DFT results

rev-vdW-DF2//r²SCAN+rVV10 gives the etch step (*Si)(*SiH)2Si• + CH3Cl(g) → (*Si)(*SiH)2SiCl + CH3(g) (the dangling bond taking Cl from CH3Cl) on Si(110):H (1 H per top Si) (1.25 nm² cell) (remark: not checked against measurements) a reactant adsorption energy (negative if bound) of -0.21 eV, an E(separated products) − E(separated reactants) of -0.38 eV, a reaction energy ΔE_r (free reactants to adsorbed products, desorption excluded) of -0.49 eV and an E_des of the gaseous product of 0.11 eV.
RPBE//r²SCAN+rVV10 gives the reaction NH3 → NH2* + H* (dissociative adsorption) on Cu(110) clean surface (1.08 nm² cell) (remark: not checked against measurements) an adsorption energy before reaction (negative if bound) of -0.42 eV, a ΔE_rxn from the separated reactants to the product of 0.11 eV and a reaction energy relative to the separated reactants, product at the best site found of -0.09 eV.
RPBE//r²SCAN+rVV10 gives the reaction O-Ta(NMe2)4* + H2 → O-TaH(NMe2)3* + HNMe2 (co-reactant's ligand exchange; following O-H* + Ta(NMe2)5 → O-Ta(NMe2)4* + HNMe2; the grafted Ta is bonded to one O of the surface) on α-cristobalite SiO2(101) with 4.9 single silanols per nm² (1.63 nm² cell) (remark: not checked against measurements) a reactant adsorption energy (negative if bound) of 0.05 eV, an E(separated products) − E(separated reactants) of 0.09 eV, a ΔE from infinitely separated reactants to infinitely separated products for the best of the sites tested of -0.21 eV, an energy of reaction with all products still adsorbed, relative to the isolated reactants of 0.13 eV and an energy of desorption of the volatile reaction product of -0.04 eV.
rev-vdW-DF2//r²SCAN+rVV10 predicts that the reaction C3H8(g) → CH(CH3)2* + H* (dissociative adsorption; CH(CH3)2 goes to the Ga atom and H to the N atom) at two top atoms that face each other across a trough (bare Ga and bare N) on clean GaN(10-10) surface (1.32 nm² cell) (remark: not checked against measurements) has an adsorption energy before reaction (negative if bound) of -0.39 eV and a ΔE_rxn from the separated reactants to the product of -0.95 eV.